Calculated properties

We ran RPBE + defect scattering theory on Zr2Si (I4/mcm) (remark: not checked against measurements; this defect holds the excess only above a site fraction of about 1e-04 at 400 °C) and found that its dilute-limit residual resistivity increase per at.% of excess Zr, off-stoichiometry accommodated by Zr antisites on the Si sublattice is 70.3 micro-ohm cm.